First-principles data

At the r2SCAN meta-GGA level, LuKP2S6 in #2 shows a Bader volume averaged over K sites of 20.7 Å3, a Bader volume averaged over Lu sites of 14.5 Å3, a Bader volume averaged over P sites of 10.9 Å3 and a Bader volume averaged over S sites of 30.3 Å3.

According to r2SCAN meta-GGA, AcAu2In2 in I4/mmm has a Bader volume averaged over Ac sites of 26.4 Å3, a Bader volume averaged over Au sites of 27.4 Å3 and a Bader volume averaged over In sites of 21.8 Å3.

At the r²SCAN+U level, FeCu2Li3O6 in #12 shows a Bader volume averaged over Li sites of 2.9 Å3, a Bader volume averaged over Cu sites of 7.6 Å3, a Bader volume averaged over Fe sites of 7.3 Å3 and a Bader volume averaged over O sites of 12.3 Å3.

At the r²SCAN+rVV10 level, C20H24N6NiO4 in #2 shows a Bader volume averaged over N sites of 11.4 Å3, a Bader volume averaged over H sites of 5.9 Å3, a Bader volume averaged over Ni sites of 13.4 Å3, a Bader volume averaged over C sites of 9.7 Å3 and a Bader volume averaged over O sites of 16.3 Å3.

According to r²SCAN+rVV10, CuGdBaSe2S in #63 has a Bader volume averaged over Ba sites of 26.1 Å3, a Bader volume averaged over Gd sites of 16.6 Å3, a Bader volume averaged over Cu sites of 14.2 Å3, a Bader volume averaged over Se sites of 32.4 Å3 and a Bader volume averaged over S sites of 26.1 Å3.

According to r²SCAN+rVV10, Ca2AuSb in Amm2 has a Bader volume averaged over Ca sites of 14.9 Å3, a Bader volume averaged over Au sites of 37.5 Å3 and a Bader volume averaged over Sb sites of 41.7 Å3.

According to r2SCAN meta-GGA, Chevrel-phase Mo6PbS8 has a Bader volume averaged over Pb sites of 23.9 Å3, a Bader volume averaged over Mo sites of 13.3 Å3 and a Bader volume averaged over S sites of 23.1 Å3.

At the r2SCAN meta-GGA level, AlGa2Pt4La in #166 shows a Bader volume averaged over La sites of 21.3 Å3, a Bader volume averaged over Pt sites of 22.8 Å3, a Bader volume averaged over Ga sites of 12.7 Å3 and a Bader volume averaged over Al sites of 4.5 Å3.

At the r2SCAN meta-GGA level, Ca3PdIn3Sn2 in P-62m shows a Bader volume averaged over Ca sites of 14.9 Å3, a Bader volume averaged over Pd sites of 26.6 Å3, a Bader volume averaged over In sites of 26.8 Å3 and a Bader volume averaged over Sn sites of 38.1 Å3.

According to r2SCAN meta-GGA, Ni7La3B2 in #166 has a Bader volume averaged over La sites of 19.4 Å3, a Bader volume averaged over Ni sites of 13.6 Å3 and a Bader volume averaged over B sites of 8.2 Å3.

According to r2SCAN meta-GGA, Ni3La2P in #69 has a Bader volume averaged over La sites of 21.3 Å3, a Bader volume averaged over Ni sites of 17.2 Å3 and a Bader volume averaged over P sites of 20.8 Å3.

At the r2SCAN meta-GGA level, Ga2CoSc2 in #12 shows a Bader volume averaged over Sc sites of 11.9 Å3, a Bader volume averaged over Co sites of 18.5 Å3 and a Bader volume averaged over Ga sites of 22.3 Å3.

At the r2SCAN meta-GGA level, Pd2Y5Te in #140 shows a Bader volume averaged over Y sites of 19.2 Å3, a Bader volume averaged over Pd sites of 33.5 Å3 and a Bader volume averaged over Te sites of 41.3 Å3.

According to r²SCAN+rVV10, Tl4PaSe4 in C2/m has a Bader volume averaged over Tl sites of 31.4 Å3, a Bader volume averaged over Pa sites of 21.7 Å3 and a Bader volume averaged over Se sites of 32.0 Å3.

At the r²SCAN+rVV10 level, PbNa4Si2Se6 in #5 shows a Bader volume averaged over Na sites of 9.7 Å3, a Bader volume averaged over Pb sites of 26.2 Å3, a Bader volume averaged over Si sites of 10.8 Å3 and a Bader volume averaged over Se sites of 39.1 Å3.

At the r2SCAN meta-GGA level, AlZn4Y5 in #123 shows a Bader volume averaged over Y sites of 17.6 Å3, a Bader volume averaged over Zn sites of 27.5 Å3 and a Bader volume averaged over Al sites of 30.2 Å3.